Relaxed structures from a DFT study of Al on Zn's site at the threading mixed (a+c) dislocation in ZnO (P63mc)

They can include metastable forms and reference structures, such as a clean host or a free molecule. Learned potentials proposed many of the starting structures, and made any amorphous part.

The defect in the dipole's cell (AlO336Zn335, charge -1), relaxed in r2SCAN:
672
Lattice="19.4025 -19.5811 2.2742 19.1206 19.5811 -3.3933 0 0 10.4225" pbc="T T T"
O 21.906 9.3 -1.961
O 17.1 12.112 -2.028
O 23.557 12.128 -1.984
O 15.59 15.008 -1.979
O 20.347 12.108 -1.935
O 18.888 14.922 -1.834
O 22.13 14.93 -1.82
Zn 28.347 7.519 -1.701
Zn 13.819 10.285 -1.68
Zn 26.739 10.255 -1.586
O 17.649 17.73 -1.618
O 20.865 17.719 -1.61
Zn 15.459 13.08 -1.487
Zn 25.158 7.492 -1.405
Zn 17.023 10.214 -1.443
Zn 23.518 10.263 -1.381
Zn 25.184 13.059 -1.395
Zn 26.893 4.756 -1.34
Zn 18.697 7.418 -1.323
Zn 21.957 7.456 -1.282
Zn 20.28 10.23 -1.336
Zn 18.711 13.02 -1.312
Zn 21.958 13.043 -1.285
Zn 17.244 15.827 -1.198
Zn 20.524 4.665 -1.113
Zn 23.755 4.68 -1.146
Zn 20.509 15.826 -1.133
Zn 35.721 0.911 -0.988
Zn 32.514 1.297 -0.98
Zn 28.895 2.093 -1.046
Zn 25.739 1.912 -0.898
Zn 19.267 18.622 -0.897
Zn 19.353 1.904 -0.832
Zn 22.551 1.901 -0.839
Zn 30.661 -0.556 -0.733
O 33.01 4.834 -0.587
Zn 24.523 -0.892 -0.528
Zn 27.696 -0.829 -0.55
O 8.445 1.94 -0.521
O 11.647 1.886 -0.542
Zn 34.632 3.736 -0.402
O 7.213 4.705 -0.294
O 31.697 -4.403 -0.152
Zn 26.583 -3.665 -0.187
Zn 13.009 0.565 -0.228
O 10.546 4.624 -0.137
O 9.026 7.475 -0.095
Zn 29.871 -3.566 0.005
Zn 3.639 0.915 0.026
Zn 6.841 0.932 0.008
Zn 10.024 0.879 -0.007
O 29.974 4.811 -0.049
O 10.695 10.316 0.04
Zn 28.384 -6.437 0.135
Zn 17.031 -3.741 0.152
Zn 5.582 3.732 0.241
O 12.307 7.383 0.153
Zn 8.83 3.715 0.299
O 13.957 4.402 0.339
O 28.309 7.523 0.257
O 13.871 10.305 0.316
Zn 31.621 -6.333 0.446
Zn 31.682 3.992 0.447
Zn 7.363 6.54 0.428
O 26.683 10.285 0.383
Zn 12.124 3.577 0.503
O 15.476 7.36 0.469
O 17.061 10.232 0.546
O 15.508 13.114 0.504
O 26.923 4.718 0.621
Zn 10.596 6.469 0.59
O 25.145 7.483 0.563
O 20.288 10.244 0.644
O 23.495 10.282 0.593
O 25.13 13.109 0.58
Zn 15.579 -6.568 0.703
O 12.355 -4.717 0.659
O 33.828 -1.72 0.687
Zn 29.992 6.66 0.71
O 18.727 7.404 0.664
O 21.964 7.445 0.695
O 18.724 13.059 0.671
O 21.937 13.082 0.693
O 10.748 -7.483 0.829
O 17.255 4.546 0.764
O 23.778 4.647 0.829
Zn 12.235 9.278 0.777
O 17.266 15.893 0.793
Zn 33.322 -3.651 0.867
O 28.967 2.019 0.921
O 20.549 4.622 0.872
Zn 13.828 6.326 0.921
Zn 28.35 9.386 0.869
Zn 13.802 12.195 0.941
O 20.493 15.885 0.85
Zn 14.005 -9.347 0.973
O 35.739 1.009 0.999
O 32.556 1.374 0.99
Zn 14.054 -3.892 1.061
O 22.59 1.85 1.143
O 25.797 1.865 1.077
Zn 26.795 6.609 1.129
Zn 15.403 9.264 1.054
Zn 25.129 9.355 1.148
O 19.232 18.69 1.083
O 7.597 -7.473 1.204
Zn 12.429 -6.576 1.245
O 9.296 -4.688 1.224
O 30.618 -0.558 1.209
O 16.165 1.712 1.172
O 19.378 1.83 1.154
Zn 28.563 3.887 1.219
Zn 17.079 6.47 1.24
Zn 18.658 9.297 1.239
Zn 17.068 12.102 1.191
Zn 15.569 14.946 1.225
Zn 15.584 3.624 1.344
Zn 23.589 6.541 1.328
Zn 21.911 9.326 1.273
Zn 20.333 12.104 1.295
Zn 23.564 12.132 1.254
Zn 10.822 -9.323 1.445
O 27.719 -0.903 1.422
Zn 35.502 -0.917 1.405
Zn 20.351 6.524 1.366
Zn 18.87 14.89 1.389
Zn 22.115 14.908 1.412
O 6.197 -4.639 1.477
O 11.319 -1.948 1.519
O 14.911 -1.397 1.544
O 21.348 -0.959 1.486
O 24.556 -0.949 1.452
Zn 18.907 3.728 1.542
Zn 25.403 3.754 1.479
O 18.121 -1.023 1.552
Zn 32.505 -0.615 1.575
Zn 22.178 3.741 1.57
O 34.522 3.87 1.562
Zn 17.636 17.667 1.61
Zn 20.842 17.679 1.618
Zn 9.25 -6.568 1.725
O 8.156 -1.825 1.659
O 12.965 0.586 1.729
Zn 10.947 -3.837 1.777
O 23.36 -3.746 1.774
O 26.627 -3.736 1.805
O 4.955 -1.835 1.75
Zn 24.21 0.955 1.849
Zn 27.461 1.02 1.769
Zn 30.686 1.509 1.767
Zn 34.217 1.957 1.828
O 20.141 -3.754 1.86
Zn 17.823 0.906 1.917
Zn 20.997 0.949 1.887
O 20.134 -14.891 2.047
O 23.349 -14.884 1.959
O 21.909 -6.542 2.034
O 25.151 -6.531 1.997
O 29.955 -3.647 2.01
O 3.661 0.961 2.008
O 6.868 0.983 1.988
O 10.041 0.953 1.966
O 21.899 -12.114 2.121
O 25.144 -12.097 2.08
O 23.571 -9.323 2.1
O 26.833 -9.301 2.132
O 28.422 -6.476 2.124
O 16.97 -3.881 2.114
Zn 7.817 -3.712 2.096
Zn 29.382 -1.735 2.142
Zn 14.851 0.627 2.094
O 20.346 -9.337 2.222
O 18.702 -6.583 2.238
Zn 4.622 -3.722 2.23
Zn 22.966 -1.848 2.199
Zn 26.169 -1.834 2.188
O 5.602 3.779 2.226
Zn 19.829 -18.692 2.344
O 16.992 -14.829 2.274
O 18.698 -12.089 2.313
Zn 19.768 -1.853 2.267
Zn 13.035 -1.441 2.337
Zn 9.815 -0.97 2.345
O 31.381 3.67 2.266
O 8.871 3.78 2.289
O 31.679 -6.33 2.45
Zn 16.582 -1.97 2.37
Zn 6.576 -0.919 2.428
O 7.382 6.578 2.411
Zn 21.764 -15.883 2.55
O 17.13 -9.315 2.51
Zn 21.774 -4.641 2.523
Zn 24.994 -4.624 2.483
Zn 3.354 -0.937 2.475
O 12.205 3.674 2.507
Zn 28.282 -4.553 2.595
O 10.636 6.503 2.579
Zn 18.59 -15.908 2.685
Zn 23.536 -13.058 2.681
O 15.514 -12.046 2.663
Zn 25.204 -10.234 2.729
Zn 23.544 -7.439 2.673
Zn 26.782 -7.406 2.702
O 15.494 -6.542 2.668
Zn 18.638 -4.683 2.713
Zn 11.726 1.744 2.676
Zn 2.061 1.852 2.736
Zn 5.271 1.883 2.702
Zn 8.483 1.876 2.71
Zn 33.062 4.636 2.668
O 29.886 6.485 2.651
Zn 20.329 -13.079 2.791
Zn 21.987 -10.264 2.78
Zn 28.441 -10.228 2.823
Zn 20.359 -7.465 2.803
O 12.276 9.28 2.774
O 28.281 9.296 2.834
O 13.927 -9.299 2.938
Zn 30.032 -7.36 2.896
O 13.853 -3.664 2.921
O 33.402 -3.572 2.872
Zn 7.232 4.676 2.932
O 13.883 6.322 2.925
O 13.859 12.191 2.943
Zn 18.791 -10.251 2.986
Zn 31.588 -4.416 3.028
Zn 17.164 -13.04 3.059
Zn 17.177 -7.452 3.11
Zn 10.531 4.582 3.074
O 26.727 6.53 3.095
Zn 9.005 7.471 3.124
O 15.446 9.245 3.051
O 25.093 9.317 3.117
O 12.339 -12.04 3.162
O 12.336 -6.502 3.213
Zn 15.51 -4.653 3.211
O 28.412 3.732 3.18
O 17.117 6.43 3.23
O 18.681 9.277 3.223
O 21.905 9.302 3.25
O 17.105 12.106 3.183
O 23.558 12.127 3.227
O 15.611 14.988 3.23
O 20.351 6.48 3.347
O 23.555 6.486 3.303
Zn 10.655 10.321 3.254
O 20.348 12.109 3.276
Zn 15.615 -10.217 3.351
O 10.742 -9.28 3.41
O 35.463 -0.848 3.382
O 15.647 3.543 3.351
Zn 30.144 4.67 3.397
Zn 12.244 7.374 3.361
O 18.89 14.926 3.378
O 22.131 14.931 3.391
O 32.459 -0.558 3.545
O 18.913 3.659 3.533
O 25.315 3.666 3.454
Zn 13.843 4.403 3.52
Zn 28.403 7.466 3.508
Zn 13.819 10.282 3.531
Zn 14.046 -12.941 3.557
Zn 14.013 -7.453 3.581
O 22.138 3.668 3.553
Zn 26.744 10.243 3.625
O 17.638 17.743 3.597
O 20.861 17.723 3.601
O 9.168 -6.504 3.693
O 10.806 -3.705 3.74
O 30.559 1.299 3.721
Zn 15.415 7.352 3.681
Zn 15.465 13.064 3.729
Zn 12.426 -10.194 3.816
Zn 33.828 -1.865 3.849
O 24.137 0.868 3.831
O 27.347 0.905 3.759
O 34.198 2.1 3.804
Zn 25.165 7.489 3.804
Zn 17.024 10.21 3.77
Zn 23.519 10.263 3.83
Zn 25.187 13.056 3.817
Zn 12.518 -4.666 3.908
O 17.78 0.831 3.894
O 20.948 0.868 3.867
Zn 26.905 4.744 3.868
Zn 18.697 7.417 3.889
Zn 21.957 7.458 3.929
Zn 20.28 10.231 3.875
Zn 18.712 13.023 3.898
Zn 21.959 13.043 3.926
Zn 17.212 4.602 3.972
Zn 17.25 15.832 4.016
Zn 10.847 -7.439 4.077
O 7.732 -3.636 4.069
O 29.306 -1.886 4.144
O 14.772 0.572 4.054
Zn 20.52 4.665 4.097
Zn 23.746 4.683 4.064
Zn 20.512 15.829 4.079
O 4.572 -3.661 4.208
O 19.715 -1.932 4.246
O 22.918 -1.921 4.179
O 26.125 -1.917 4.17
Zn 35.714 0.911 4.239
Zn 32.487 1.334 4.227
Zn 28.867 2.077 4.182
O 19.842 -18.634 4.327
O 16.583 -2.101 4.347
O 12.951 -1.315 4.3
O 9.726 -0.88 4.332
Zn 25.739 1.914 4.291
Zn 19.264 18.624 4.316
O 6.506 -0.846 4.409
Zn 30.679 -0.582 4.388
Zn 16.148 1.853 4.382
Zn 19.352 1.904 4.378
Zn 22.549 1.902 4.369
O 21.766 -15.833 4.531
Zn 7.637 -7.458 4.452
Zn 9.328 -4.715 4.473
O 21.709 -4.689 4.498
O 24.959 -4.668 4.467
O 3.305 -0.872 4.455
O 28.285 -4.604 4.595
O 32.84 4.744 4.618
O 18.561 -15.836 4.663
O 23.533 -13.022 4.659
O 25.202 -10.218 4.71
O 23.513 -7.451 4.65
O 26.789 -7.416 4.69
O 18.535 -4.753 4.68
Zn 6.193 -4.658 4.717
Zn 21.324 -0.89 4.713
Zn 24.523 -0.891 4.68
Zn 27.697 -0.845 4.654
O 2.009 1.909 4.715
O 5.226 1.938 4.682
O 8.445 1.941 4.69
O 11.647 1.887 4.67
O 20.3 -13.04 4.766
O 21.955 -10.248 4.755
O 28.468 -10.214 4.812
O 20.289 -7.483 4.773
Zn 11.242 -2.069 4.762
Zn 14.883 -1.305 4.777
Zn 18.104 -0.911 4.775
Zn 34.56 3.782 4.805
O 30.083 -7.364 4.898
Zn 8.12 -1.874 4.89
O 7.211 4.705 4.918
O 17.098 -13.002 5.026
O 18.727 -10.247 4.955
Zn 23.335 -3.686 4.999
Zn 26.579 -3.674 5.023
Zn 4.927 -1.87 4.98
Zn 13.01 0.566 4.984
Zn 18.266 -17.738 5.102
O 17.071 -7.505 5.077
O 31.694 -4.414 5.058
Zn 20.138 -3.677 5.093
O 10.545 4.624 5.075
O 9.025 7.475 5.117
Zn 23.389 -14.915 5.193
Zn 25.135 -6.486 5.227
O 15.344 -4.769 5.167
Zn 29.867 -3.575 5.212
Zn 3.637 0.917 5.239
Zn 6.84 0.933 5.22
Zn 10.024 0.881 5.205
Zn 20.195 -14.932 5.289
Zn 25.154 -12.098 5.31
O 15.511 -10.27 5.317
Zn 23.581 -9.297 5.334
Zn 21.915 -6.491 5.269
Zn 28.382 -6.443 5.346
O 29.996 4.674 5.349
O 10.695 10.316 5.251
Zn 21.937 -12.118 5.36
Zn 26.817 -9.28 5.358
Zn 17.029 -3.743 5.365
O 12.306 7.384 5.364
Zn 17.072 -14.894 5.525
O 13.899 -13.051 5.51
Zn 20.382 -9.316 5.464
O 13.896 -7.52 5.545
Zn 18.735 -6.533 5.483
Zn 5.578 3.733 5.453
Zn 8.829 3.716 5.51
O 28.336 7.482 5.484
O 13.871 10.306 5.527
Zn 18.763 -12.11 5.555
O 13.955 4.403 5.55
Zn 7.362 6.541 5.639
O 26.688 10.274 5.594
Zn 31.618 -6.342 5.657
Zn 12.124 3.577 5.715
O 15.475 7.361 5.68
O 15.504 13.123 5.72
O 12.323 -10.279 5.779
Zn 17.189 -9.337 5.756
Zn 31.64 3.729 5.842
O 26.874 4.703 5.842
Zn 10.595 6.47 5.802
O 25.142 7.482 5.773
O 17.059 10.236 5.759
O 23.495 10.281 5.805
O 25.133 13.104 5.791
Zn 15.591 -12.126 5.927
Zn 15.579 -6.575 5.917
O 12.35 -4.728 5.87
O 33.841 -1.748 5.855
Zn 29.993 6.545 5.901
O 18.724 7.407 5.876
O 21.96 7.447 5.906
O 20.286 10.245 5.855
O 18.723 13.06 5.881
O 21.937 13.081 5.904
O 10.748 -7.497 6.041
Zn 33.341 -3.7 6.045
O 17.251 4.547 5.975
O 23.751 4.649 6.042
Zn 12.235 9.278 5.989
O 17.262 15.892 6.005
O 32.338 1.858 6.137
O 20.537 4.623 6.083
Zn 13.828 6.326 6.133
Zn 28.358 9.359 6.055
O 20.492 15.884 6.062
Zn 14.012 -9.354 6.188
O 35.659 1.03 6.234
O 28.913 1.939 6.172
Zn 13.801 12.195 6.154
Zn 14.051 -3.911 6.271
O 25.765 1.856 6.278
Zn 28.503 3.821 6.349
Zn 26.788 6.597 6.323
Zn 15.402 9.265 6.266
O 19.233 18.689 6.294
Zn 12.436 -12.112 6.428
O 7.598 -7.481 6.418
O 9.296 -4.694 6.436
O 30.666 -0.627 6.373
O 16.162 1.713 6.383
O 19.372 1.83 6.365
O 22.576 1.849 6.353
Zn 25.13 9.353 6.359
Zn 17.065 12.108 6.403
Zn 15.555 14.959 6.439
Zn 12.428 -6.588 6.457
Zn 17.077 6.471 6.452
Zn 23.585 6.543 6.538
Zn 18.656 9.299 6.45
Zn 21.91 9.328 6.484
Zn 20.332 12.106 6.506
Zn 23.564 12.131 6.465
O 27.722 -0.929 6.636
Zn 35.486 -0.911 6.617
Zn 15.581 3.624 6.556
Zn 20.348 6.526 6.578
Zn 18.867 14.89 6.6
Zn 22.114 14.908 6.624
Zn 10.831 -9.343 6.653
O 6.198 -4.641 6.689
O 11.319 -1.952 6.731
O 21.346 -0.961 6.698
O 24.555 -0.954 6.663
Zn 25.36 3.74 6.683
O 14.913 -1.391 6.758
O 18.12 -1.024 6.764
Zn 18.899 3.727 6.755
Zn 22.157 3.738 6.783
O 34.491 3.932 6.774
Zn 17.639 17.665 6.82
Zn 20.843 17.678 6.831
Zn 9.254 -6.576 6.936
O 8.156 -1.826 6.871
Zn 32.449 -0.972 6.863
O 12.963 0.585 6.941
Zn 10.947 -3.842 6.989
O 23.359 -3.751 6.984
O 26.626 -3.748 7.017
O 4.954 -1.835 6.962
Zn 27.384 0.977 6.982
Zn 30.595 1.295 6.955
Zn 34.129 2.009 7.005
O 18.204 -17.669 7.081
O 20.138 -3.758 7.072
Zn 17.818 0.905 7.128
Zn 20.986 0.945 7.098
Zn 24.185 0.946 7.06
O 23.343 -14.884 7.171
O 21.906 -6.545 7.245
O 25.149 -6.537 7.208
O 29.959 -3.651 7.22
O 3.651 0.963 7.221
O 6.864 0.983 7.199
O 10.039 0.952 7.178
O 20.12 -14.891 7.262
O 21.893 -12.116 7.333
O 25.141 -12.098 7.291
O 23.568 -9.326 7.311
O 26.832 -9.303 7.343
O 28.423 -6.481 7.335
O 16.967 -3.884 7.326
Zn 7.819 -3.715 7.307
Zn 14.848 0.628 7.306
O 20.34 -9.341 7.434
O 18.695 -6.59 7.45
Zn 4.624 -3.723 7.442
Zn 22.963 -1.854 7.408
Zn 26.159 -1.855 7.397
Zn 29.362 -1.758 7.363
O 5.6 3.779 7.438
O 16.958 -14.827 7.492
O 18.684 -12.091 7.522
Zn 19.766 -1.857 7.478
Zn 13.038 -1.447 7.547
O 8.87 3.779 7.501
Zn 19.826 -18.692 7.558
Zn 16.582 -1.972 7.581
Zn 9.816 -0.971 7.556
Zn 6.576 -0.92 7.64
O 7.382 6.578 7.622
O 17.112 -9.33 7.723
O 31.68 -6.329 7.661
Zn 21.772 -4.643 7.734
Zn 24.991 -4.632 7.696
Zn 3.353 -0.937 7.687
O 12.205 3.674 7.719
Zn 21.755 -15.88 7.762
Zn 28.284 -4.561 7.808
O 31.306 3.999 7.78
O 10.636 6.504 7.79
Zn 18.565 -15.902 7.895
Zn 23.532 -13.058 7.892
O 15.472 -12.081 7.889
Zn 25.202 -10.235 7.94
Zn 23.541 -7.442 7.885
Zn 26.782 -7.409 7.914
O 15.488 -6.546 7.881
Zn 18.635 -4.689 7.923
Zn 11.725 1.744 7.887
Zn 2.046 1.852 7.945
Zn 5.265 1.883 7.913
Zn 8.481 1.875 7.921
Zn 33.093 4.76 7.885
O 29.848 6.444 7.935
Zn 20.319 -13.077 8.001
Zn 21.983 -10.266 7.992
Zn 28.441 -10.229 8.035
Zn 20.354 -7.468 8.014
O 12.277 9.281 7.985
O 28.278 9.319 8.026
Zn 30.034 -7.362 8.11
O 13.85 -3.665 8.127
O 33.394 -3.543 8.061
Zn 7.23 4.676 8.142
O 13.883 6.322 8.137
Zn 18.783 -10.253 8.197
O 13.914 -9.309 8.152
Zn 31.595 -4.417 8.244
O 13.857 12.193 8.155
Zn 17.15 -13.037 8.275
Zn 17.168 -7.464 8.32
Zn 10.531 4.582 8.286
O 26.717 6.53 8.295
Zn 9.005 7.472 8.335
O 15.446 9.246 8.262
O 25.093 9.318 8.329
O 12.301 -12.059 8.389
O 12.335 -6.504 8.425
Zn 15.507 -4.656 8.424
O 28.51 3.844 8.36
O 17.117 6.43 8.442
O 18.68 9.279 8.435
O 23.555 6.482 8.514
Zn 10.656 10.324 8.465
Zn 15.594 -10.244 8.559
O 10.742 -9.282 8.618
O 35.458 -0.854 8.592
O 15.649 3.544 8.563
Al 29.99 4.791 8.59
O 20.352 6.479 8.559
Zn 12.244 7.375 8.572
Zn 13.981 -13.03 8.724
O 32.429 -0.61 8.747
O 18.917 3.66 8.745
O 25.338 3.663 8.665
Zn 13.844 4.404 8.732
Zn 14.008 -7.463 8.792
O 22.146 3.668 8.767
O 9.167 -6.507 8.903
O 30.593 1.309 8.914
Zn 15.415 7.353 8.893
Zn 12.415 -10.218 9.024
O 10.806 -3.708 8.952
O 24.145 0.871 9.043
O 27.37 0.942 8.972
O 34.193 2.095 8.981
Zn 12.518 -4.668 9.12
Zn 33.85 -1.866 9.132
O 17.782 0.832 9.105
O 20.951 0.869 9.078
Zn 17.214 4.603 9.184
Zn 10.846 -7.445 9.286
O 7.732 -3.638 9.279
O 14.771 0.574 9.266
O 4.574 -3.663 9.42
O 22.92 -1.919 9.388
O 26.133 -1.904 9.377
O 29.309 -1.87 9.352
O 19.815 -18.627 9.542
O 19.717 -1.93 9.456
O 12.952 -1.317 9.51
O 9.726 -0.882 9.543
O 16.585 -2.099 9.558
O 6.507 -0.848 9.62
Zn 16.149 1.854 9.593
O 21.76 -15.834 9.742
Zn 7.64 -7.467 9.66
Zn 9.328 -4.718 9.683
O 21.712 -4.687 9.709
O 24.964 -4.662 9.679
O 3.306 -0.875 9.666
O 28.289 -4.597 9.806
O 18.548 -15.834 9.871
O 23.533 -13.023 9.87
O 25.204 -10.217 9.921
O 23.517 -7.448 9.862
O 26.792 -7.412 9.901
Zn 6.194 -4.662 9.927
O 18.538 -4.748 9.89
Zn 21.326 -0.89 9.926
O 2.012 1.909 9.924
O 5.227 1.937 9.893
O 20.301 -13.039 9.975
O 21.957 -10.248 9.966
O 28.469 -10.212 10.024
O 20.293 -7.48 9.983
Zn 11.243 -2.071 9.972
Zn 14.885 -1.303 9.986
Zn 18.106 -0.91 9.986
O 30.085 -7.36 10.11
Zn 8.121 -1.876 10.101
O 17.106 -12.988 10.239
O 18.731 -10.24 10.165
Zn 23.337 -3.685 10.212
Zn 4.928 -1.873 10.192
Zn 18.228 -17.734 10.305
O 17.075 -7.491 10.286
Zn 20.141 -3.674 10.304
Zn 23.385 -14.916 10.403
Zn 25.137 -6.482 10.438
O 15.343 -4.761 10.379
Zn 20.188 -14.932 10.497
Zn 25.154 -12.098 10.521
O 15.517 -10.234 10.523
Zn 23.583 -9.296 10.546
Zn 21.918 -6.488 10.481
Zn 21.938 -12.118 10.571
Zn 26.818 -9.278 10.569
Zn 17.071 -14.881 10.732
O 13.904 -12.962 10.69
Zn 20.387 -9.312 10.675
Zn 18.741 -6.526 10.694
Zn 18.772 -12.102 10.769
O 13.894 -7.511 10.757
O 12.306 -10.265 10.991
Zn 17.198 -9.321 10.965
Zn 15.606 -12.088 11.119
Zn 12.435 -12.088 11.629
O 18.21 -17.667 12.282
